Compound  Space group  System  Theory  Result
alpha-zinc molybdate  -  -  r2SCAN  electronic permittivity 3.55; lowest optical vibration at Γ 53 cm⁻¹; highest vibration at Γ, with the longitudinal shift 1004 cm⁻¹; mean frequency of the polar vibrations 191 cm⁻¹; ions' part of the static permittivity 5.0
RhRbP  P4/nmm, no. 129  -  r2SCAN  resistivity at 300 K 23.8 μΩ cm
Ga7Zn4Ca3  Immm, no. 71  -  r2SCAN  net moment 0.00 μB per atom
Pb2OF2  P42/mcm  -  r2SCAN, of the electrons alone, at long wavelengths  refractive index 1.917; birefringence 0.066
ScBaKF6  Imm2, no. 44  -  r2SCAN, of the electrons alone, at long wavelengths  refractive index 1.523; birefringence 0.006
Cd3Y  Pm-3m, no. 221  -  r2SCAN  share of sunlight that a flat surface absorbs 31 %; plasmonic quality −ε1/ε2 at 532 nm 0.52; reflectance at 532 nm 55 %; transmittance of daylight through a film 10 nm thick 39 %; contrast of the reflectance between polarisations at 532 nm 0 points
AlGaBeSe4  I-4, no. 82  -  r2SCAN  volume 22.4 Å³ per atom
AcNbO3  Imma  wavelength: 633, thickness: 200  PBEsol  redness a* 15; yellowness b* 34; chroma C* 37; share of sunlight that a flat surface absorbs 45 %; transmittance of daylight through a film 200 nm thick 0.0 %; width of the hyperbolic range of photon energy 0.00 eV
Li3Ge  P6_3/mmc, no. 194  -  r2SCAN  least plasma energy over polarisations 3.56 eV; share of sunlight that a flat surface absorbs 51 %; plasmonic quality −ε1/ε2 at 555 nm 0.00; reflectance at 555 nm 27 %; transmittance of daylight through a film 10 nm thick 60 %; contrast of the reflectance between polarisations at 555 nm 6 points
Rb2Br3ClF2  I4mm, no. 107  -  at 0 K, r2SCAN  largest clamped Pockels coefficient r 23.57 pm/V; clamped n³r in the best direction 216.5 pm/V; largest clamped n³r over the permittivity along the field 13.25 pm/V
Pd2TiLi  I4/mmm, no. 139  -  r2SCAN, from the optical spectrum  plasma energy of the free electrons 4.31 eV
RuSc3  I-42m, no. 121  -  r2SCAN  net moment 0.14 μB per atom
Li4BH10N3  I2_13, no. 199  -  r2SCAN  density 1.05 g/cm³; energy above competing phases 5 meV/atom; cohesive energy 3.30 eV/atom
Zr2Zn  I4/mmm  -  r2SCAN  resistivity at 300 K of a square wire 8 nm wide in r2SCAN 58.2 μΩ cm
Al2Zn2Ca  I4/mmm, no. 139  -  PBEsol  net moment 0.00 μB per atom
Hg2AgSbF6  R-3, no. 148  -  r2SCAN+rVV10  net moment 0.00 μB per atom